Computed values

- CH3CH2OH(ads) → CH3CH2O(ads) + H(ads) on the Ru(0001) surface: harmonic transition-state theory on rev-vdW-DF2 (remark: this method missed its lab check on barriers) log10(k_f/s⁻¹) at 200 °C 7.4, log10(k_f/s⁻¹) at 300 °C 8.4, log10(k_f/s⁻¹) at 400 °C 9.0, log10 of the site-normalized backward rate constant in s⁻¹ at unit coverages, 300 °C 1.5, log10 of the reactive sticking probability at 300 °C -1.0
- the reaction MoO2Br2* → MoOBr2* + O* on Mo(110) precovered with 8.0 O per nm², 1.12 nm² cell: harmonic transition-state theory on r²SCAN+rVV10//rev-vdW-DF2 (remark: the same calculation in rev-vdW-DF2 missed its lab check on clean surfaces' barriers; the layer rearranges into a higher form than its reference, and a lower one may exist; it may split as it lands; the barrier may be far too high, as the path may not begin at the reactant's lowest pose; the saddle has no imaginary mode on a rigid slab) log10(k_f/s⁻¹) at 200 °C 7.3, log10(k_f/s⁻¹) at 300 °C 8.3, log10(k_f/s⁻¹) at 400 °C 9.0